Calculated properties

When Bi4GeSe7 (P-3m1, No. 164) is calculated with HSE06 + spin-orbit coupling, the thermoelectric power of the undoped crystal parallel to the a axis at 600 K is -95 uV/K, the thermoelectric power of the undoped crystal parallel to the a axis at 900 K is -88 uV/K, the intrinsic Scc(300 K) is -70 uV/K, the intrinsic Scc(600 K) is 133 uV/K and the intrinsic Scc(900 K) is 254 uV/K. When Sc3AuN (Imma, No. 74) is calculated with r²SCAN, the electric field gradient (EFG) Vzz at gold nuclei is -11.6 ×10²¹ V/m², the asymmetry parameter of the electric field gradient at Au is 0.06, the magnitude of e²qQ/h at the Au site is 154 MHz and the Au NQR frequency ν_NQR (highest line) is 76.8 MHz.